DFT results

- Pt2SeS2Te (space group P1): r²SCAN calculated Eg 0.00 eV
- tetragonal Cs₃Au₂I (space group #123): AM05 (remark: doubtful: it includes the strain energy of another functional's geometry) enthalpy of formation -0.61 eV per atom
- Ca2MnBr6, neutral Mn-on-Ca antisite in a sheet, 27-atom cell: r2SCAN+rVV10 ionization potential 6.87 eV
- monoclinic AgCu₈Sn₃ (space group #5), Ag_Sn⁰ (next to 12 Cu), 48-atom host supercell: r²SCAN average DOS within approximately ±0.4 eV of the Fermi level 0.261 states/eV per atom
- Cu3Au-type MgPt₃, (111) surface, slab thickness = 4.5 Å: PBEsol work function φ 4.87 eV
- Ba₃Pd₂Ge₄, (110) slab, ca. 8 Å thick, in the ordered crystal's own setting, outermost Pd sites occupied by Ni: HSE06 work function φ 3.10 eV
- tetragonal ZrVAg (space group #129), (110) surface, slab thickness = 8.6 Å: PBEsol work function φ 4.09 eV
- orthorhombic Hf₂Ir₂CoNiAlGa (space group #24): PBEsol+DMFT largest paramagnetic-state d-shell local moment at long times 0.745 Bohr magnetons, highest instantaneous on-site magnetic moment of the d electrons 1.550 Bohr magnetons, quasiparticle mass enhancement 1.864